1. MgV2O2F6 (space group P1, #1): r2SCAN+U energy of formation -3.07 eV per atom
2. SrUSn2S6 (space group R3): r2SCAN+rVV10 energy of formation -1.16 eV per atom
3. BaSrYCu4O8 (space group Amm2, #38): r2SCAN meta-GGA energy of formation -1.90 eV per atom
4. W2MoMn5B2 (space group P4/mbm): r2SCAN meta-GGA energy of formation -0.06 eV per atom
5. Sr2NiRh (space group Amm2, #38): r2SCAN meta-GGA energy of formation -0.14 eV per atom
6. CrVO2Cl2 (space group Pmm2, #25): r2SCAN+U+rVV10 energy of formation -2.01 eV per atom
7. C8H8N4O2 (space group P-1, #2): r2SCAN+rVV10 energy of formation -0.18 eV per atom
8. SrLaAsTe (space group R3m): r2SCAN+rVV10 energy of formation -1.86 eV per atom
9. C20H16Cl2N2O4Zn2 (space group P-1): r2SCAN+rVV10 energy of formation -0.33 eV per atom
10. CaAl2GeO6 (space group C2/c, #15): r2SCAN meta-GGA energy of formation -2.87 eV per atom
11. CrSnV3Te8 (space group R3m, #160): r2SCAN+rVV10 energy of formation -0.45 eV per atom
12. Y3Sb2S (space group P-3m1, #164): r2SCAN+rVV10 energy of formation -1.67 eV per atom
13. K2LiPuCl6 (space group P2_1/c, #14): r2SCAN+rVV10 energy of formation -2.35 eV per atom
14. HfTiZnIn (space group P4mm, #99): r2SCAN meta-GGA energy of formation -0.23 eV per atom
15. YRhPt2Si2 (space group P-3m1, #164): r2SCAN meta-GGA energy of formation -1.08 eV per atom
16. ScPdZn2 (space group Cmcm, #63): r2SCAN meta-GGA energy of formation -0.56 eV per atom
17. CdCl6 (space group P-1, #2): r2SCAN+rVV10 energy of formation -0.68 eV per atom
18. Zr2Ni4AlSi3 (space group P-4m2, #115): r2SCAN meta-GGA energy of formation -0.81 eV per atom
19. Mg4IrIn3 (space group P4/mmm): r2SCAN meta-GGA energy of formation -0.21 eV per atom
20. YPd2Sn2 (space group P4/nmm, #129): r2SCAN meta-GGA energy of formation -0.73 eV per atom
21. Cs2AuBr5 (space group I4mm, #107): r2SCAN+rVV10 energy of formation -1.16 eV per atom
22. Y3Ni11Ge4 (space group P6_3/mmc, #194): r2SCAN meta-GGA energy of formation -0.40 eV per atom
23. TlVHCl6 (space group P1, #1): r2SCAN+U+rVV10 energy of formation -1.06 eV per atom
24. Ca3Al2Sn4 (space group C2/m, #12): r2SCAN meta-GGA energy of formation -0.48 eV per atom